{"compound": "wurtzite-derived Zn2SbN3", "space_group": "Cmc2_1", "method": "GGA-PBEsol", "remark": "doubtful: the gap is so narrow that the bands may be inverted", "orientationally averaged effective hole mass (harmonic average) [m_e]": 0.188}
{"compound": "Ba2OTe", "space_group": "P4/nmm", "method": "r²SCAN", "orientationally averaged effective hole mass (harmonic average) [m_e]": 0.761}
{"compound": "NaCuMnTeSe", "space_group": "P3m1", "system": "1 + 1 superlattice", "method": "BEEF-vdW", "remark": "doubtful: the gap is so narrow that the bands may be inverted", "orientationally averaged effective hole mass (harmonic average) [m_e]": 0.217}
{"compound": "tetragonal BaMoO4", "method": "GGA-PBEsol", "orientationally averaged effective hole mass (harmonic average) [m_e]": 3.082}
{"compound": "In2SeS", "space_group": "Pmn2_1", "system": "2 + 2 superlattice", "method": "r²SCAN", "orientationally averaged effective hole mass (harmonic average) [m_e]": 0.617, "optical transition energy (median) [eV]": 4.173}
{"compound": "AgAuP2O4", "space_group": "Pm", "system": "1 + 1 superlattice", "method": "rev-vdW-DF2", "remark": "doubtful", "orientationally averaged effective hole mass (harmonic average) [m_e]": 0.243}
{"compound": "NaSrZnBi", "space_group": "F-43m", "method": "HSE", "orientationally averaged effective hole mass (harmonic average) [m_e]": 0.202}
{"compound": "AgPN2", "space_group": "I-42d", "method": "r²SCAN", "orientationally averaged effective hole mass (harmonic average) [m_e]": 1.284}
{"compound": "MgCdHg2Se4", "space_group": "Pmm2", "method": "GLLB-SC", "orientationally averaged effective hole mass (harmonic average) [m_e]": 0.186}
{"compound": "NiPtO4", "space_group": "P-3m1", "system": "1 + 1 superlattice", "method": "EV93", "orientationally averaged effective hole mass (harmonic average) [m_e]": 2.453}
{"compound": "SnPbBi2O4Cl2", "space_group": "Amm2", "method": "GGA-PBEsol", "remark": "doubtful", "orientationally averaged effective hole mass (harmonic average) [m_e]": 1.526}
{"compound": "Gd2VAsO8", "space_group": "I-4m2", "system": "1 + 1 superlattice", "method": "PBEsol+U", "remark": "doubtful", "orientationally averaged effective hole mass (harmonic average) [m_e]": 4.238}
{"compound": "AgGa3As2Se2", "space_group": "P-4m2", "method": "r²SCAN", "orientationally averaged effective hole mass (harmonic average) [m_e]": 0.141}
{"compound": "ScInN2", "space_group": "Cmmm", "system": "1 + 1 superlattice", "method": "LDA (VWN)", "remark": "doubtful", "orientationally averaged effective hole mass (harmonic average) [m_e]": 1.742}
{"compound": "Rb2MnBr2Cl2", "space_group": "I4/mmm", "system": "1 + 1 superlattice", "method": "DFT-LDA", "remark": "not the ground state; doubtful: the gap is so narrow that the bands may be inverted", "orientationally averaged effective hole mass (harmonic average) [m_e]": 0.542}
{"compound": "ordered chalcopyrite ZnSnP2", "method": "HSE", "orientationally averaged effective hole mass (harmonic average) [m_e]": 0.200}
{"compound": "AgAlGaS3Br", "space_group": "Cm", "system": "1 + 1 superlattice", "method": "GGA-PBEsol", "remark": "doubtful", "orientationally averaged effective hole mass (harmonic average) [m_e]": 1.016}
{"compound": "Sr2MgH6", "space_group": "P-3m1", "method": "GGA-PBEsol", "remark": "doubtful", "orientationally averaged effective hole mass (harmonic average) [m_e]": 0.466}
{"compound": "Rb2Cu2SSe", "space_group": "Amm2", "method": "GGA-PBEsol", "remark": "doubtful", "orientationally averaged effective hole mass (harmonic average) [m_e]": 0.578}
{"compound": "Li2TaNbFe2Sn2", "space_group": "Pmn2_1", "system": "2 + 2 superlattice", "method": "DFT-LDA", "remark": "doubtful", "orientationally averaged effective hole mass (harmonic average) [m_e]": 0.908}
{"compound": "USbAsO6", "space_group": "Cm", "system": "1 + 1 superlattice", "method": "HSE06+D3(BJ)", "orientationally averaged effective hole mass (harmonic average) [m_e]": 0.893}
{"compound": "CdHgS2", "space_group": "R3m", "method": "mBJ", "orientationally averaged effective hole mass (harmonic average) [m_e]": 0.378}
{"compound": "SrCaAg2P2", "space_group": "P-3m1", "method": "HSE", "orientationally averaged effective hole mass (harmonic average) [m_e]": 0.125}
{"compound": "MgHgCd2Se4", "space_group": "P222_1", "system": "2 + 2 superlattice", "method": "GGA-PBEsol", "orientationally averaged effective hole mass (harmonic average) [m_e]": 0.170}